Computed values

Task: estimate the ωB97X-D3(BJ) result for gaseous In(NCO)3⁺ (doublet, cation of: tris(isocyanato)indium).
Answer: Hirshfeld charge on the In atom 1.03 e, least positive Hirshfeld charge on one isocyanato ligand -0.17 e, most positive Hirshfeld charge on one isocyanato ligand 0.31 e, Hirshfeld spin population on the In atom 0.01, lowest Hirshfeld spin population on one isocyanato ligand 0.00 and highest Hirshfeld spin population on one isocyanato ligand 0.98

Task: estimate the r2SCAN+rVV10 result for a slab model of the cubic ZrO2 (110) surface (Fm-3m, free-standing, 7 cation layers) (bare, held to its symmetry) (remark: not checked against measurements; keeps its phase only while its symmetry is held).
Answer: spacing between cation layers 1 and 2 (counted from the surface, mean of both faces) 1.398 Å, spacing between cation layers 2 and 3 (counted from the surface, mean of both faces) 2.035 Å and spacing between cation layers 3 and 4 (counted from the surface, mean of both faces) 1.739 Å

Q: What does optB88-vdW//rev-vdW-DF2 give for the reaction CCHCH2CCCH2CH2CO* + O* → CCHCHCCCH2CH2CO* + OH* on Ir(211) (remark: the same calculation in rev-vdW-DF2 missed its lab check)?
A: The activation barrier from the separately adsorbed reactants is 1.38 eV.

Q: What does r²SCAN give for a free-standing 3.13 nm thick (001) film of molybdenum disilicide (MoSi2) (space group I4/mmm) (24 atomic layers, both faces Si-terminated and cut 1.29 Å above the next Mo layer, 300 K, current along [010], by projection on atomic spheres)?
A: The share of the ballistic conductance (layer 1 from the top, Si) is 6.4 %, the share of the ballistic conductance (layer 2 from the top, Mo) is 17.9 %, the share of the ballistic conductance (layer 3 from the top, Si) is 0.4 %, the share of the ballistic conductance (layer 4 from the top, Si) is 0.8 %, the share of the ballistic conductance (layer 5 from the top, Mo) is 8.1 % and the share of the ballistic conductance (layer 6 from the top, Si) is 0.5 %.

Task: estimate the r2SCAN+rVV10 result for a regular In-O bond near the amorphous Al2O3/bixbyite In2O3(001) interface (0.6 Å into the bixbyite In2O3 from interface 2, total charge 0, reaction: In-O + H2O → In-OH + H-O) (remark: one path at one site in one model; the reactants have a lower arrangement; not checked against measurements).
Answer: forward barrier 0.65 eV and reaction energy (final less initial state) 0.38 eV

Q: What does r2SCAN + transition-state theory with r2SCAN vibrations give for a missing Si atom in rhodium silicide (RhSi) (space group Pnma) (remark: this method missed its lab check on diffusion in compounds)?
A: The log10 of the defect's own diffusion coefficient in cm²/s at 300 °C (along b) is -10.1.

Task: estimate the HSE result for a Si dangling bond (backed by two Si and one O) near the interface of Al2O3 on Si(001) (0.6 Å into the Si from interface 2, the lower (001) face of Si against Al2O3) (remark: one site in one model; this method missed its lab check).
Answer: isotropic Si-29 hyperfine coupling of the atom with the most spin (charge state 0) -415.4 MHz

Q: What does HSE06-D3//r2SCAN+rVV10 give for acetylacetone (enol) adsorbed on α-quartz SiO2(0001) with 9.7 geminal silanols per nm² (coverage 0.70 per nm², intact) (remark: the same calculation in r2SCAN+rVV10 missed its lab check)?
A: The adsorption energy (negative if bound) is -0.65 eV.

Task: estimate the r²SCAN result for Al interstitial in hydrogenated amorphous silicon carbonitride (a-SiCN:H, 39 at.% H) (charge +2, mean over cells' lowest sites) (remark: the glass is a bond-switching model; charge or spin leaves the guest in some cells).
Answer: Bader charge of Al 2.29 e and net spin moment 1 μB

Task: estimate the r2SCAN+rVV10 result for the reaction Si-H* + GaMe3 → Si-GaMe2* + CH4 (ligand exchange on a hydrogen-ended surface) on H/Si0.5Ge0.5(100)-(2×1) with 1 H on every dimer atom (1.22 nm² cell) (remark: not checked against measurements; one random arrangement of the alloy).
Answer: adsorption energy before reaction (negative if bound) -0.49 eV, reaction energy (from the separated reactants to the separated products) -0.95 eV, reaction energy (from the separated reactants to the adsorbed products, before desorption) -1.13 eV and desorption energy of the gaseous product 0.18 eV

Q: What does r²SCAN give for an O atom (bonded to 2 Ga and 1 Zn; 3.31 Å from the defect) at interstitial H (charge +1; as a hydroxyl; nearest metals Ga at 2.4 Å, Ga at 2.5 Å, In at 2.5 Å, In at 2.6 Å and Zn at 3.3 Å) in non-crystalline InGaZnO4 (remark: such values missed their lab check; a learned potential made the glass)?
A: The quadrupole coupling C_Q of ¹⁷O is 5.61 MHz and the field-gradient asymmetry η is 0.50.

Task: estimate the transition-state theory on r2SCAN+rVV10 result for the reaction B(CH3)3(g) → B(CH3)2* + CH3* (dissociative adsorption) at two neighbouring atoms of a step's edge (bare Si and bare Si) on otherwise H-covered 4H-SiC(000-1) with bilayer steps (2.62 nm² cell) (remark: this method missed its lab check on barriers; a spin crossing wasn't calculated).
Answer: log10 of the rate constant of crossing the barrier in s⁻¹ (from the adsorbed state, 1100 °C) 12.3, log10 of the rate constant of crossing the barrier in s⁻¹ (from the adsorbed state, 1350 °C) 12.4 and log10 of the rate constant of crossing the barrier in s⁻¹ (from the adsorbed state, 1600 °C) 12.5